Within r²SCAN+rVV10, Ge3TeSe2 (P21/m) is found to have an elastic stiffness C11 of 40.5 GPa, an elastic stiffness C12 of 13.1 GPa, an elastic stiffness C13 of 19.7 GPa, an elastic stiffness C22 of 84.8 GPa, an elastic stiffness C23 of 29.6 GPa and an elastic stiffness C33 of 30.6 GPa.
Within DFT-r2SCAN, HfZrCo4B4 (P4/mmm) is found to have a L* (CIELAB colour) of 80, a CIELAB a* of 1, a yellowness (b*) of 9 and a chroma (C*$_{ab}$) of 9.
Within DFT-r2SCAN, LaAg$_{4}$Al$_{2}$ (I4/mmm) is found to have a shear modulus G of 33.4 GPa, a tensile modulus of 89.5 GPa, a Poisson's ratio ν of 0.34, a calculated density of 7.68 g/cm³, a B of 93.6 GPa and an A$_{U}$ of 0.83.
Within DFT-r2SCAN, Ta$_{4}$CoRh$_{5}$ (P$\bar{1}$) is found to have a mean net atomic charge of Ta from Bader analysis of 1.26 e, a mean net atomic charge of Co from Bader analysis of -0.41 e and a mean net atomic charge of Rh from Bader analysis of -0.93 e.